formula  space group  case  theory  result
SrPdBi  Pnma  -  GGA-PBE  magnetization M 0.00 Bohr magnetons per atom
GeLa2MgO6  No. 148  -  HSE  calculated direct band gap 6.11 eV
FeGa6MnN8  No. 156  -  r²SCAN  density 5.77 g cm⁻³; decomposition energy (negative if stable) 112 meV per atom; atomization energy per atom 4.42 eV/atom; N(EF) 0.13 per eV per atom
Fe3KO6  No. 182  -  r²SCAN+U  mean atomic volume 14.5 Å³ per atom
NaLaSe2  R-3m  -  HSE  calculated direct band gap 3.46 eV
CrF2FeI2  No. 98  -  r²SCAN+U  mean atomic volume 22.3 Å³ per atom
F6MgSi  No. 149  -  r²SCAN0  calculated direct band gap 11.94 eV; density 2.68 g cm⁻³; decomposition energy (negative if stable) 107 meV per atom
Co2LuP2  No. 139  -  r²SCAN  enthalpy of formation -1.00 eV/atom
CsLu3O5  Cmcm  -  r²SCANh  enthalpy of formation -3.31 eV/atom
S14W3  No. 5  no spin  r²SCAN+rVV10  calculated band gap 1.42 eV
C2HO2NS2  No. 14  -  r²SCAN+D4  enthalpy of formation -0.48 eV/atom
AlNbPt  No. 62  -  r²SCAN  shear elastic modulus 88.1 GPa; Young's modulus E 230 GPa
As2SiZn  No. 115  -  r²SCAN  magnetization M 0.00 Bohr magnetons per atom
Eu2O5  No. 164  -  GGA-PBE  maximum local magnetic moment 6.19 μB; saturation magnetization 1.38 T; abs((N_↑ − N_↓)/(N_↑ + N_↓)) at EF 100 %; min(E_non-FM) − EFM 4 meV per magnetic atom
Mn3OsH  P63/mmc  -  r²SCAN  mean atomic volume 11.4 Å³ per atom
Mn5B2P  I4/mcm  -  r²SCAN  density 6.84 g cm⁻³; decomposition energy (negative if stable) 10 meV per atom; atomization energy per atom 4.42 eV/atom; N(EF) 0.56 per eV per atom